With r2SCAN+rVV10, we obtain for face-centered cubic Pt (111) deposited on hexagonal CuS (0001) a d_min (film–substrate) of 2.47 Å.
With r2SCAN+rVV10, we obtain for hexagonal Ti2AlC (0001) deposited on trigonal BaSb2O6 (10-11) a d_min (film–substrate) of 1.97 Å and an interfacial dipole of 0.396 eV.
With r2SCAN+rVV10, we obtain for tetragonal Zr2Si (101) deposited on hexagonal AlN (10-10) a d_min (film–substrate) of 2.12 Å and an interfacial dipole of -0.380 eV.
Calculations on L12 TmIn3 (111) deposited on trigonal BaMg2As2 (0001) with r2SCAN+rVV10 yield a d_min (film–substrate) of 2.80 Å and an interfacial dipole of 0.976 eV.
With r2SCAN+rVV10, we obtain for trigonal TiSe2 (0001) deposited on tetragonal AgGaSe2 (101) a d_min (film–substrate) of 2.80 Å and an interfacial dipole of 0.0128 eV.
Calculations on CsCl-type HoRh (111) deposited on trigonal Ge2As2Te5 (0001) with r2SCAN+rVV10 yield a d_min (film–substrate) of 2.65 Å and an interfacial dipole of -1.91 eV.
With r2SCAN+rVV10, we obtain for Fm-3m TiN(100) on Pnma GaO2H(100) a d_min (film–substrate) of 2.23 Å and an interfacial dipole of -0.593 eV.
Calculations on cubic C (110) deposited on InSe (0001) (P-6m2) with r2SCAN+rVV10 yield a d_min (film–substrate) of 3.11 Å.
Calculations on rhombohedral Ti8C5 (01-12) deposited on tetragonal GeO2 (100) with r2SCAN+rVV10 yield a d_min (film–substrate) of 1.98 Å and an interfacial dipole of -2.13 eV.
With r2SCAN+rVV10, we obtain for face-centered cubic Pt (100) deposited on orthorhombic TiP2S6 (100), coincidence cell 2 a d_min (film–substrate) of 2.18 Å and an interfacial dipole of 0.450 eV.
Calculations on C49 ZrSi2 (010) deposited on triclinic CaGe2O5 (010) with r2SCAN+rVV10 yield a d_min (film–substrate) of 2.01 Å and an interfacial dipole of -0.794 eV.
Calculations on cubic Ca (110) deposited on wurtzite-derived Mg2PN3 (100) with r2SCAN+rVV10 yield a d_min (film–substrate) of 2.36 Å and an interfacial dipole of 1.06 eV.
Calculations on orthorhombic CoGe2 (111) deposited on hexagonal AlN (10-10), coincidence cell 4 with r2SCAN+rVV10 yield a d_min (film–substrate) of 1.84 Å and an interfacial dipole of 1.36 eV.
Calculations on rhombohedral Bi4Se3 (0001) deposited on rhombohedral Ga2O3 (0001) with r2SCAN+rVV10 yield a d_min (film–substrate) of 2.78 Å and an interfacial dipole of -0.533 eV.
With r2SCAN+rVV10, we obtain for cubic Ir (110) deposited on monoclinic As2Te3 (100) a d_min (film–substrate) of 2.43 Å and an interfacial dipole of 0.605 eV.
With r2SCAN+rVV10, we obtain for β-MoTe2 (001) deposited on tetragonal LuVO4 (100), coincidence cell 2 a d_min (film–substrate) of 3.03 Å and an interfacial dipole of -0.178 eV.
With r2SCAN+rVV10, we obtain for hexagonal Ti (0001) deposited on tetragonal AlInAs2 (100) [zincblende (110)] a d_min (film–substrate) of 2.44 Å and an interfacial dipole of -0.149 eV.
Calculations on I-4 ZnIn2Te4(100) on F-43m BP(100) with r2SCAN+rVV10 yield a d_min (film–substrate) of 2.21 Å and an interfacial dipole of -0.126 eV.
With r2SCAN+rVV10, we obtain for hexagonal TiB2 (10-12) deposited on trirutile MgSb2O6 (001) a d_min (film–substrate) of 1.91 Å and an interfacial dipole of -1.58 eV.
With r2SCAN+rVV10, we obtain for P-3m1 Ni2In3(0001) on C2/m AlNbO4(20-1) a d_min (film–substrate) of 2.17 Å and an interfacial dipole of 0.462 eV.
Calculations on cubic MgPd (100) deposited on polar orthorhombic ZrO2 (100) with r2SCAN+rVV10 yield a d_min (film–substrate) of 2.01 Å and an interfacial dipole of -0.900 eV.
With r2SCAN+rVV10, we obtain for cubic NbN (100) deposited on hexagonal MoS2 (0001) a d_min (film–substrate) of 2.68 Å and an interfacial dipole of -1.41 eV.
With r2SCAN+rVV10, we obtain for hexagonal Re (10-11) deposited on anosovite-type Ta3N5 (110) a d_min (film–substrate) of 2.05 Å and an interfacial dipole of 0.919 eV.
Calculations on cubic CoSi2 (110) deposited on tetragonal Si3Ge (112) [diamond structure (110)] with r2SCAN+rVV10 yield a d_min (film–substrate) of 2.30 Å and an interfacial dipole of 0.169 eV.